DFT results

In experiments on RuSe2 (Pa-3), the formation enthalpy is -38.6 kcal/mol (298 K). We ran PET-OMAD-S (machine-learned potential) on RuSe2 (space group Pa-3) (remark: doubtful: it includes the strain energy of another functional's geometry) and found that its enthalpy of formation is -0.49 eV/atom.
When As3SbSeTe5 (space group Cm) is calculated with PET-OMAD-S (machine-learned potential), the enthalpy of formation is -0.06 eV/atom.